[LDA] β-HgS (F-43m, cubic): polycrystalline longitudinal sound velocity = 3.323 km s⁻¹, speed of sound (shear waves, polycrystal) = 1.423 km s⁻¹, Debye temperature derived from elastic moduli = 164.2 K [measured: HgS (cinnabar, P3121): longitudinal speed of sound = 2.4 km/s, transverse speed of sound = 1.27 km/s; HgS (phase not stated): Debye temperature = 152 K (calorimetric, extrapolated to 0 K)]
[PBEsol] triclinic Zr2HfSi3N8 (P1, triclinic): polycrystalline longitudinal sound velocity = 6.701 km s⁻¹, speed of sound (shear waves, polycrystal) = 3.572 km s⁻¹, Debye temperature derived from elastic moduli = 524.8 K